Computed values

## gaseous SnCl4(PH3), name: tetrachloro(phosphine)tin
CCSD(T)//ωB97X-D3(BJ) results
remark: not checked against measurements
IP_vert: 10.64 eV
vertical EA: 1.20 eV
adiabatic electron affinity for forming the anion as weakly bound fragments: 2.43 eV
vertical detachment energy of the anion (weakly bound fragments): 3.64 eV

## reactant complex of the gas-phase abstraction Ti(N(CH3)2)2Cl2 + Cl → Ti(CH3NCH2)(N(CH3)2)Cl2 + HCl, doublet
PW6B95-D3(BJ)//ωB97X-D3(BJ) results
remark: not checked against measurements
H − H(separated reactants) at 298 K: -164.2 kJ mol⁻¹

## amorphous In-Zn oxide (In:Zn = 1:1), O atom (bonded to 4 In at 2.18 to 2.25 Å), defect-free, quenched sample 5
r2SCAN with semicore states results
remark: such values missed their lab check; a learned potential made the glass
electric quadrupole coupling constant C_Q of the O-17 nucleus: -2.37 MHz

## CdTe:Na (F-43m, N_Na = 2.3×10²⁰ cm⁻³, 1.56% of Cd sites), periodic array of neutral dopants, at the undoped r2SCAN+rVV10 lattice, no spin-orbit coupling
r2SCAN results
remark: not checked against measurements
doped-to-undoped band velocity ratio at the Fermi surface, corrected for supercell band folding: 0.94
Fermi-surface spectral weight of the unfolded band: 93 %
Na character of the band at the Fermi surface: 0.1 %
percentage contribution of the replaced atom to the undoped band at the Fermi level: 0.3 %

## the reaction HfCp(NH)Cl2* → HfCpCl2* + NH* on Hf/N-terminated HfN(100)
r2SCAN+rVV10//rev-vdW-DF2 results
remark: the same calculation in rev-vdW-DF2 missed its lab check
Ea from the adsorbed reactant: 1.62 eV

## Ca and Si co-doped wurtzite GaN (8.33% and 8.33% of cation sites, respectively), (0001) film at 0% biaxial strain, one quasi-random Ga40Ca4Si4N48 cell
r2SCAN+rVV10 results
remark: not checked against measurements
kt2 (electromechanical coupling): 1.9 %

## protonolysis reaction Sc(CH3O)2Cl(g) + CH3OH(g) → Sc(CH3O)3(g) + HCl(g)
r2SCAN-D4//ωB97X-D3(BJ) results
remark: the same calculation in ωB97M-V missed its lab check on transition metals' reaction enthalpies
ΔH of reaction at 298 K: 45.2 kJ mol⁻¹

## W(NtBu)2(NMe2)2 adsorbed on Si(100)-(2×1), with one F on each dimer atom, coverage 0.42 per nm², intact
r2SCAN+rVV10 results
remark: at best metastable, as a reacted form is lower in r2SCAN+rVV10
distortion energy of the surface on adsorption: 2.09 eV
adsorbate deformation energy: 1.05 eV
interaction energy of the strained adsorbate and surface in the distortion/interaction analysis: -4.14 eV
change in nonlocal dispersion energy on adsorption: -0.82 eV

## amorphous InGaZnO4 cooled from the melt at 3 K/ps, Ga atom (bonded to 4 O at 1.82 to 1.86 Å) (the 2nd highest in coupling of 3 such), defect-free, quenched sample 6
r2SCAN with semicore states results
remark: such values missed their lab check; a learned potential made the glass; the sign means little, as η is near 1
⁷¹Ga quadrupole coupling C_Q (eQV_zz/h): 9.3 MHz

## zinc-blende SiGe in F-43m, Fe dopant on a Si site (Fe_Si), an ordered alloy, charge 0, spin 2, about C3v symmetry, nucleus: Si with 4 Ge at 2.40 to 2.42 Å, 3.88 Å from the atom with the most spin, mean of 3 alike
HSE06 results
remark: the isotropic part lacks core polarization
smallest-magnitude principal value of the ²⁹Si hyperfine tensor: -2.85 MHz
²⁹Si principal hyperfine coupling constant (intermediate in magnitude): -2.92 MHz
²⁹Si HF tensor principal value Aii (largest in magnitude): -3.16 MHz

## monoclinic ZrO2 in P21/c, Si on Zr's site, neutral, Si relaxed off the site, 1e20 defects/cm³
r2SCAN + T-matrix and Boltzmann transport results
remark: this method missed its lab check; the host's anharmonic force constants fit less well than usual
average inverse relaxation time for phonon-defect scattering at 1.5 THz: 4.0 ns⁻¹
average inverse relaxation time for phonon-defect scattering at 2 THz: 15 ns⁻¹
average inverse relaxation time for phonon-defect scattering at 3 THz: 110 ns⁻¹
average inverse relaxation time for phonon-defect scattering at 4 THz: 140 ns⁻¹
average inverse relaxation time for phonon-defect scattering at 6 THz: 190 ns⁻¹
average inverse relaxation time for phonon-defect scattering at 8 THz: 190 ns⁻¹

## bond scission in HCOOH* to give HCO* and OH* on Rh(211) with a pre-existing CO adlayer of density 9.4 nm⁻², 1.07 nm² cell
RPBE//rev-vdW-DF2 results
remark: not checked against measurements
ΔrE for separately adsorbed species: 1.06 eV